Computed values

* h-BN, defect pair of a carbon-on-nitrogen substitution and a magnesium-on-boron substitution, at the measured lattice, charge 0, atom: B with 2 N at 1.42 to 1.47 Å and 1 C at 1.47 Å, 1.5 Å from the defect: r2SCAN ground-state q_Bader(B) 2.13 e, B Bader charge variation ΔQ with respect to the perfect lattice -0.09 e
* wurtzite GaN, defect pair of a boron-on-gallium substitution and a cadmium-on-gallium substitution, charge -1, atom: B with 4 N at 1.57 to 1.71 Å, part of the defect: r2SCAN ground-state q_Bader(B) 2.18 e